First-principles data

With GGA-PBE, we obtain for BiO6Pb2Ta (P4/mmm, no. 123) an energy of formation of -1.5 eV/atom.